Simulation summary

According to ωB97M-V//r2SCAN+rVV10, the reaction O-H* + Ru(dmpd)2 → O-Ru(dmpd)* + Hdmpd (Ru(dmpd)2 = bis(2,4-dimethylpentadienyl)ruthenium) at a full inhibitor layer of acetic acid (bound by AcOH + OH* → C2H3O2* + H2O; 3.4 per nm²), less one molecule per cell, on a-SiO2 with an OH site density of 4.1 sites/nm² (1.45 nm² supercell) (remark: not checked against measurements; a lower path may exist; a spectator ligand has slipped on or left its metal; an unconfirmed saddle; one patch of a glass that a learned potential made; the slab has a lower form) has a transition-state energy (relative to the separated reactants) of 1.44 eV, an activation barrier (from the adsorbed state) of 2.29 eV and a shift of the transition-state energy by the inhibitor (inhibited less uninhibited surface, each at its best site) of 1.30 eV.

According to optB88-vdW//r2SCAN+rVV10, the reaction N-H* + HfCp(NMe2)3 → N-Hf(C5H5)(NMe2)2* + HNMe2 (HfCp(NMe2)3 = (cyclopentadienyl)tris(dimethylamido)hafnium) on amorphous Si3N4 with 4.3 F and 4.3 NH per nm² (1.16 nm² cell) (remark: r2SCAN+rVV10 missed its lab check on barriers; crowded by its periodic images; its edge-sharing tetrahedra may be unusually reactive; one patch of a glass that a learned potential made; other bonds change too; the slab has a lower form) has a transition-state energy (relative to the separated reactants) of -0.55 eV.